Calculated properties

crystal, system, method, remark, result
Me2NNH2 adsorbed on bare Cu(111), molecularly adsorbed at 1.14 per nm², rev-vdW-DF2, -, closest bonding distance of adsorbate N to surface Cu 2.16 Å
SiMe2(NMe2)2 adsorbed on bare Cu2O(111), molecularly adsorbed at 0.81 per nm², r2SCAN+rVV10, "the surface is metastable, as it has a lower form", closest bonding distance of adsorbate N to surface Cu 1.97 Å; largest-magnitude change in Si-N bond length on adsorption (signed) 0.108 Å; largest-magnitude change in C-N bond length on adsorption (signed) 0.050 Å; largest-magnitude change in Si-C bond length on adsorption (signed) -0.019 Å